DFT results

- Pt2Si (space group I4/mmm), tensile axis ∥ [001], all other σij = 0: r2SCAN meta-GGA (remark: past the first instability in r2SCAN) length of the most stretched Pt–Pt bond at 17.5% tensile strain 3.501 Å, length of the most stretched Pt–Pt bond at 20% tensile strain 3.575 Å, length of the most stretched Pt–Pt bond at 22.5% tensile strain 3.650 Å, length of the most stretched Pt–Pt bond at 25% tensile strain 3.724 Å, length of the most stretched Pt–Pt bond at 27.5% tensile strain 3.799 Å, length of the most stretched Pt–Pt bond at 30% tensile strain 3.873 Å